r²SCAN gives Ag2ZnSnTe4 [I-4] (+2.25% biaxial strain in the (001) plane, other dimensions held) a mean distance to the nearest neighbour of 2.745 Å, a shortest distance from Te to its first shell of neighbours of 2.690 Å and a longest distance from Te to its first shell of neighbours of 2.852 Å.